Calculated properties

Crystal, Space group, Case, Functional, Remark, Result
amorphous InGaZnO4 (cooled at 3 K/ps), -, "Zn atom (bonded to 4 O; 3.31 Å from the defect) at interstitial H (charge -1; as H on metal; nearest metals Ga at 1.6 Å, In at 2.1 Å, Zn at 2.6 Å, Zn at 3.2 Å and Zn at 3.3 Å)", r2SCAN meta-GGA, "not checked against measurements; a learned potential made the glass; usually not the lowest form at this charge; includes a lasting rearrangement of the glass; without the cell's charged background, about 0.2 eV higher per unit of positive charge; with the core hole its sign may differ", initial-state Zn 1s core-level binding energy shift relative to the Zn average in the defect-free film -0.27 eV; initial-state chemical shift of the Zn 1s XPS binding energy from the same atom's defect-free value 0.04 eV
α-quartz SiO2, P3221, "Hf on Si's site next to a vacancy of O, net spin 1 μB at charge +1 and 0 μB at charge 0", HSE06 hybrid DFT, one charge is never the lowest (negative U), trap level E_t − E_v (1+/0) 2.54 eV; trap depth E_c − E_t (1+/0) 5.29 eV
"aminated monoclinic HfO2(001), with 3.8 bridging NH2 and 3.8 bridging OH per nm², after replacing 3.8 NH2 per nm² by F", -, 1.05 nm² cell, r²SCAN+rVV10, from a provisional projection; the starting surface has a lower form, "ICOHP_avg,before of retained Hf–O back bonds for surface Hf that ends up bonded to 1 added F -4.73 eV; mean ICOHP of the intact Hf–O back bonds after modification, for surface Hf bonded to 1 added F -4.78 eV"
oxygen interstitial (O_i) in amorphous In-Ga oxide with In:Ga = 1:5, -, "O_a–O_b peroxo species when q = 0, r(O_a–Ga) = 1.89 Å, r(O_a–In) = 2.19 Å, r(O_b–Ga) = 1.92, 1.99 Å", DD-PBE0, "a learned potential made the glass; not checked against measurements, and a related check on crystals missed; one site in one model", trap depth E_c − E_t (0/2-) 1.93 eV; trap level E_t − E_v (0/2-) 2.41 eV